{"compound": "CoVAs2", "space_group": "Pmn21, no. 31", "method": "LDA (VWN)", "N(E) within ~0.2 eV of E_F [states/eV per atom]": 0.828, "spin polarization P close to the Fermi level [%]": 8.15, "maximum site-projected spin moment [Bohr magnetons]": 0.786}
{"compound": "AgNiAl2", "space_group": "Pmm2, no. 25", "system": "under 16 GPa pressure", "method": "GGA-PBEsol", "N(E) within ~0.2 eV of E_F [states/eV per atom]": 0.364, "avg. Fermi velocity v_F [10⁵ m/s]": 6.696}
{"compound": "Cu5FBr4", "space_group": "I4/mmm, no. 139", "system": "under 9 GPa pressure", "method": "WC", "N(E) within ~0.2 eV of E_F [states/eV per atom]": 0.042}
{"compound": "Hf6GaPb", "space_group": "Pm-3, no. 200", "method": "GGA-PBE", "N(E) within ~0.2 eV of E_F [states/eV per atom]": 1.044}
{"compound": "Fe4Co3Pt", "space_group": "Cmmm, no. 65", "method": "r2SCAN meta-GGA", "N(E) within ~0.2 eV of E_F [states/eV per atom]": 0.714, "spin polarization P close to the Fermi level [%]": -63.22, "maximum site-projected spin moment [Bohr magnetons]": 3.110}
{"compound": "FeSe2", "space_group": "P63/mmc", "method": "DFT-LDA", "N(E) within ~0.2 eV of E_F [states/eV per atom]": 0.634, "spin polarization P close to the Fermi level [%]": -5.84, "maximum site-projected spin moment [Bohr magnetons]": 1.749}
{"compound": "Al2Te3", "space_group": "P-3m1, no. 164", "system": "-2.4% strain applied along the [11-20] axis", "method": "DFT-LDA", "N(E) within ~0.2 eV of E_F [states/eV per atom]": 0.366}
{"compound": "Au8S", "space_group": "F-43m", "system": "at 2 GPa", "method": "r2SCAN meta-GGA", "N(E) within ~0.2 eV of E_F [states/eV per atom]": 0.116}
{"compound": "Sc4CuAgAl2", "space_group": "P4/mmm, no. 123", "method": "DFT-LDA", "N(E) within ~0.2 eV of E_F [states/eV per atom]": 0.864}
{"compound": "CaZrPd4P4", "space_group": "C2/m, no. 12", "system": "+0.5% biaxial strain parallel to (100)", "method": "GGA-PBE", "N(E) within ~0.2 eV of E_F [states/eV per atom]": 0.346, "energy difference ΔE with respect to the unstrained lattice [meV/atom]": 0.308, "direction-averaged in-plane stress σ_ip (positive for tension) [GPa]": 0.688}
{"compound": "shandite-type Ni3Pb2Se2", "space_group": "R-3m", "system": "+1.5% biaxial strain in the (10-10) plane", "method": "PW91", "N(E) within ~0.2 eV of E_F [states/eV per atom]": 0.524, "energy difference ΔE with respect to the unstrained lattice [meV/atom]": 1.656, "direction-averaged in-plane stress σ_ip (positive for tension) [GPa]": 1.016}
{"compound": "Li2PbSn", "space_group": "P4/mmm, no. 123", "system": "-3% strain applied along the [110] axis", "method": "GGA-PBEsol", "remark": "doubtful: the k-mesh, or the interpolation on it, may be too coarse", "N(E) within ~0.2 eV of E_F [states/eV per atom]": 0.391, "avg. Fermi velocity v_F [10⁵ m/s]": 9.543}
{"compound": "K4CuCrS4", "space_group": "I222, no. 23", "method": "DFT-LDA", "N(E) within ~0.2 eV of E_F [states/eV per atom]": 0.477, "spin polarization P close to the Fermi level [%]": 100, "maximum site-projected spin moment [Bohr magnetons]": 2.951}
{"compound": "LaZn2", "space_group": "P6/mmm", "system": "+2.25% shear strain between [1-100] and [0001]", "method": "r2SCAN meta-GGA", "N(E) within ~0.2 eV of E_F [states/eV per atom]": 0.992, "avg. Fermi velocity v_F [10⁵ m/s]": 3.339, "energy difference ΔE with respect to the unstrained lattice [meV/atom]": 0.275, "shearing stress (τ) [GPa]": 0.222}
{"compound": "YZn2", "space_group": "Fd-3m, no. 227", "method": "DFT-LDA", "N(E) within ~0.2 eV of E_F [states/eV per atom]": 0.618}
{"compound": "WTa2", "space_group": "Fmmm, no. 69", "method": "WC", "N(E) within ~0.2 eV of E_F [states/eV per atom]": 0.923, "avg. Fermi velocity v_F [10⁵ m/s]": 5.624}
{"compound": "NaPt2", "space_group": "Fd-3m, no. 227", "system": "at the lattice parameters of CaPt2", "method": "WC", "N(E) within ~0.2 eV of E_F [states/eV per atom]": 0.437}
{"compound": "ordered Hf0.5Ti0.5Ge", "space_group": "Amm2, no. 38", "system": "+4.5% shear, axes [001] and [100]", "method": "rev-vdW-DF2", "N(E) within ~0.2 eV of E_F [states/eV per atom]": 0.487, "avg. Fermi velocity v_F [10⁵ m/s]": 3.979, "energy difference ΔE with respect to the unstrained lattice [meV/atom]": 1.313, "shearing stress (τ) [GPa]": 0.413}
{"compound": "Hf2ZrMoSi4", "space_group": "Pmmm", "method": "TPSS", "N(E) within ~0.2 eV of E_F [states/eV per atom]": 0.560}
{"compound": "fluorite-type CoSi2", "method": "GGA-PBE", "N(E) within ~0.2 eV of E_F [states/eV per atom]": 0.356, "avg. Fermi velocity v_F [10⁵ m/s]": 7.213, "Hill-averaged shear modulus G_H [GPa]": 64.66, "Hill-averaged Young's modulus [GPa]": 173.0, "C11 [GPa]": 236.9, "C12 [GPa]": 148.7, "observed": "Young's modulus 160 GPa, C11 225 GPa (single crystal, 298 K, ultrasonic), C12 138 GPa (single crystal, 298 K, ultrasonic)"}
{"compound": "CPb2", "space_group": "Imma, no. 74", "method": "DFT-LDA", "remark": "doubtful", "N(E) within ~0.2 eV of E_F [states/eV per atom]": 0.413}
{"compound": "CePbCuO4", "space_group": "I4mm", "method": "LAK", "N(E) within ~0.2 eV of E_F [states/eV per atom]": 0.114}
{"compound": "Pt4NiSi5", "space_group": "P3m1, no. 156", "method": "revTPSS", "N(E) within ~0.2 eV of E_F [states/eV per atom]": 0.365}
{"compound": "SnCuO2", "system": "ultrathin sheet, uniaxially strained in-plane by +1.2%, normal to a shortest lattice vector", "method": "GGA-PBE", "remark": "doubtful", "N(E) within ~0.2 eV of E_F [states/eV per atom]": 0.283, "energy difference ΔE with respect to the unstrained lattice [meV/atom]": 0.678}
{"compound": "Mn2FePd3", "space_group": "Cmmm, no. 65", "system": "+1.8% shear, axes [100] and [001]", "method": "DFT-LDA", "N(E) within ~0.2 eV of E_F [states/eV per atom]": 1.093, "spin polarization P close to the Fermi level [%]": -20.43, "maximum site-projected spin moment [Bohr magnetons]": 3.248, "energy difference ΔE with respect to the unstrained lattice [meV/atom]": 1.454, "shearing stress (τ) [GPa]": 1.955}
{"compound": "BaVSe3", "space_group": "P63/mmc, no. 194", "system": "spin polarization neglected", "method": "GGA-PBE", "N(E) within ~0.2 eV of E_F [states/eV per atom]": 0.846}
{"compound": "HfPt2Se6", "space_group": "P-3m1, no. 164", "system": "+0.5% strain applied along the [1-100] axis", "method": "vdW-DF", "N(E) within ~0.2 eV of E_F [states/eV per atom]": 0.114}
{"compound": "SnGeCS", "space_group": "R3m, no. 160", "system": "under 4 GPa pressure", "method": "GGA-PBEsol", "N(E) within ~0.2 eV of E_F [states/eV per atom]": 0.233}
{"compound": "HfWB", "space_group": "P3m1", "method": "GGA-PBEsol", "N(E) within ~0.2 eV of E_F [states/eV per atom]": 0.779, "avg. Fermi velocity v_F [10⁵ m/s]": 3.357}
{"compound": "Ni4N", "space_group": "P-43m, no. 215", "method": "DFT-LDA", "N(E) within ~0.2 eV of E_F [states/eV per atom]": 0.933}
{"compound": "IrNi3Si2", "space_group": "P-3m1", "method": "r2SCAN meta-GGA", "N(E) within ~0.2 eV of E_F [states/eV per atom]": 0.392}
{"compound": "Al3NSb2", "space_group": "P3m1", "system": "on the lattice of Al3NAs2", "method": "r2SCAN meta-GGA", "N(E) within ~0.2 eV of E_F [states/eV per atom]": 0.278}